First-principles data

Cu₂SrO₃ (Cmmm, No. 65) by r2SCAN → bulk modulus 108 GPa
VK₂O₃ (Cmcm, No. 63) by r2SCAN+U+rVV10 (remark: the magnetic order is undecided) → net moment 0.17 μB/atom
Fe₂Ti₂GeSi (Pmc2₁, No. 26) by r2SCAN → largest atomic moment 2.36 μB, magnetisation 0.57 T, size of the spin polarisation at Fermi level 44 %, lead of parallel spins over the best other order 30 meV per magnetic atom
SrGeB₂O₆ (P2₁/c, No. 14) by G₀W₀@r2SCAN → least direct gap by G0W0 from r2SCAN 7.61 eV, excess of the least direct gap over the band gap by G0W0 from r2SCAN 0.00 eV